Simulation summary

orthorhombic MgPd$_2$As(001) (space group Cmcm, no. 63), 7.2 Å film
functional: DFT-PBEsol
specific surface energy: 1.48 J/m2

Mg3La4Y (space group P4/mmm), Lu substituting for Y, 1 in 4
functional: DFT-HSE06
density of states N(E) averaged over approximately E$_F$ ± 0.4 eV: 0.968 states/eV per atom

rhombohedral Fe$_3$AlGe (space group R-3m, no. 166)
functional: DFT-r2SCAN
density of states N(E) averaged over approximately E$_F$ ± 0.2 eV: 0.449 states/eV per atom
spin polarisation near the Fermi level: -13.32 %
largest single-site spin moment (m$_{max}$): 2.469 Bohr magnetons

tetragonal Fe$_3$Al (triiron aluminide) (space group I4/mmm, no. 139), (100) facet, 6.0 Å film
functional: DFT-PBEsol
vacuum work function: 4.83 eV

rhombohedral Zr$_3$TaN$_4$ (space group R-3m, no. 166), neutral missing Zr atom (site 1 of 2), 32-atom cell
functional: DFT-HSE06
density of states N(E) averaged over approximately E$_F$ ± 0.4 eV: 0.228 states/eV per atom

triclinic In$_3$Ga$_4$Sb$_7$ (space group P1, no. 1), neutral missing Sb atom (site 3 of 7), 28-atom cell
functional: DFT (LDA)
calculated energy of the lowest unoccupied state relative to the highest occupied state: 0.000 eV

Au2Ag (space group I4/mmm), (001) surface, 18.4 Å film
functional: DFT-PBEsol
specific surface energy: 1.07 J/m2

monoclinic Li$_2$CoGeS$_4$ (space group Pc, no. 7), substitutional As on the S site (site 1 of 4), 1 in 16
functional: r2SCAN+rVV10
M$_{tot}$ per cell: 13 Bohr magnetons
largest single-site spin moment (m$_{max}$): 2.455 Bohr magnetons

CuAsO4 (space group I-4), Zn substituting for Cu, 1 in 4
functional: DFT-PBEsol
substitution energy: -1.00 eV

orthorhombic Y$_3$Sn$_7$(100) (space group Cmmm, no. 65), 6.5 Å film
functional: DFT-r2SCAN
calculated band gap: 0.00 eV

orthorhombic La$_2$Zn$_4$GaAl$_3$ (space group C222, no. 21), substitutional Hf on the La site, 1 in 6
functional: vdW-DF3-opt2
density of states N(E) averaged over approximately E$_F$ ± 0.4 eV: 0.294 states/eV per atom

hexagonal WAl$_5$ (space group P6$_3$22, no. 182), substitutional Lu on the W site, 1 in 8
functional: rev-vdW-DF2
remark: doubtful: it includes the strain energy of another functional's geometry
substitution energy: 0.58 eV

Ba2MnSi3 (space group Fmmm)
functional: SevenNet-0 (machine-learned potential)
Debye temperature from elastic wave velocities: 244.2 K

BaRuPtO6 (space group P312)
functional: DFT-PBEsol
transverse acoustic velocity v$_T$ in polycrystalline form: 2.232 km s⁻¹
Debye temperature from elastic wave velocities: 303.9 K

orthorhombic CuAsSe (space group Pnma, no. 62), neutral missing Cu atom, 24-atom cell
functional: DFT-HSE06
density of states N(E) averaged over approximately E$_F$ ± 0.4 eV: 0.173 states/eV per atom

cubic IrSn$_2$ (space group Fm-3m, no. 225), substitutional Ti on the Sn site, 1 in 16
functional: DFT-HSE06
density of states N(E) averaged over approximately E$_F$ ± 0.4 eV: 0.353 states/eV per atom

rhombohedral Li$_2$TlAsI$_6$(10-10) (space group R-3, no. 148), 8.3 Å film
functional: MS0
CBM depth below vacuum: 4.64 eV

rhombohedral Ti$_2$WMoC$_4$(11-20) (space group R3m, no. 160), 6.1 Å film
functional: DFT-PBEsol
vacuum work function: 4.23 eV

tetragonal CdHg$_2$S$_3$(100) (space group I-4m2, no. 119), 8.3 Å film
functional: DFT-PBEsol
calculated direct gap E$_g$,dir: 0.934 eV

tetragonal VPO$_5$ (vanadium oxyphosphate) (space group P4/nmm, no. 129), free-standing 2D crystal, 1 layer
functional: rVV10
ionization energy: 7.80 eV

alpha-tantalum hemicarbide, substitutional Ir on the Ta site, 16.7% Ir
functional: DFT-PBEsol
density of states N(E) averaged over approximately E$_F$ ± 0.4 eV: 0.451 states/eV per atom

Nb2W2S5Se3 (space group P1)
functional: DFT (LDA)
density of states N(E) averaged over approximately E$_F$ ± 0.4 eV: 0.389 states/eV per atom

tetragonal IrO$_2$ (iridium dioxide) (space group P4$_2$/mnm, no. 136), substitutional Sc on the Ir site, 1 in 8
functional: DFT-PBEsol
substitution energy: -6.41 eV

tetragonal Sc$_4$PdGa$_3$(110) (space group P4/mmm, no. 123), 9.4 Å film
functional: DFT-PBEsol
specific surface energy: 1.38 J/m2